Calculated properties

Al2InP3 (space group I-4m2) | DD-PBE0 | theoretical E_g^dir 2.418 eV
IK2O6Y (space group Fm-3m) | BLYP | theoretical E_g^dir 1.721 eV
InGa5P6 (space group P3m1) | r2SCANh | theoretical E_g^dir 1.786 eV
Ag2Cs2Se4Ti (space group C222) | HSE06 | theoretical E_g^dir 2.699 eV | hole effective mass (harmonic mean over directions) 0.718 mₑ
Cd5S3Se2 (space group I-4m2), +2% uniaxial strain along [001] | HSE06 | theoretical E_g^dir 1.693 eV | elastic strain energy 0.980 meV per atom | uniaxial tensile stress (negative in compression) 0.603 GPa
cubic CaSiO3 perovskite (space group Pm-3m) | HSE06 | theoretical E_g^dir 6.982 eV
2H-CSi (space group P63mc), under uniaxial strain of +2.4% in the [1-100] direction, other dimensions fixed | evGW0@r2SCAN | theoretical E_g^dir 5.036 eV [experimental value: unstrained CSi (3C, F-43m): smallest direct gap = 6.0 eV (298 K)]
CaS2Sr (space group R-3m), +2% biaxial strain parallel to (10-10) | HSE06 | theoretical E_g^dir 4.110 eV
Al2C2Ca (space group P-3m1), under 4 GPa | M06-SX | theoretical E_g^dir 2.964 eV
AlBa2O6Ta (space group Fm-3m) | DD-r2SCANH | theoretical E_g^dir 6.074 eV
FI2KSn (space group P21/m), -3% biaxial strain parallel to (001) | PBEsol+D3 | theoretical E_g^dir 2.678 eV
GaIn3N7Sc3 (space group R3m) | HSE06 | theoretical E_g^dir 2.540 eV | hole effective mass (harmonic mean over directions) 0.473 mₑ
Mg2CdZnTe2Se2 (space group Pmm2) | HISS | theoretical E_g^dir 2.508 eV
MgSb2Sr2 (space group Cmc21) | PBEsol | theoretical E_g^dir 1.000 eV
AlHO3Sr2 (space group I4mm), -3% biaxial strain parallel to (110) | HISS+SOC | theoretical E_g^dir 6.797 eV
pyrochlore Sc2Si2O7 (space group Fd-3m), -2% biaxial strain in the (111) plane | DD-RSH-CAM | theoretical E_g^dir 7.670 eV
C2N2Se2Sr (space group C2/c), keeping the CaC2N2Se2 lattice | evGW0@r2SCAN | theoretical E_g^dir 5.757 eV
MgZn2S2Te (space group Imm2), -1.6% uniaxial strain along [100] | DD-r2SCANH | theoretical E_g^dir 2.619 eV
Al2As2Ca (space group R-3m) | HSE06 | theoretical E_g^dir 1.624 eV | hole effective mass (harmonic mean over directions) 0.191 mₑ
Rb2HfBrI5 (space group I4mm), on the lattice of Cs2HfBrI5 | DD-r2SCANH+SOC | theoretical E_g^dir 4.018 eV
K3VSe4 (space group I-43m) | r2SCAN+SOC | theoretical E_g^dir 1.267 eV
AlInN2 (space group Pmm2) | PBEsol | theoretical E_g^dir 0.897 eV [experimental value: Al0.5In0.5N (alloy, wurtzite, P63mc): optical gap = 2.56 eV (film, sputtered on sapphire, degenerate n-type 10^20-10^21 cm-3, Burstein-Moss shifted)]
HfO4Ti (space group I41/a) | DD-r2SCANH | theoretical E_g^dir 5.693 eV
Mg2Te3Zn (space group Cc) | AM05 | theoretical E_g^dir 1.966 eV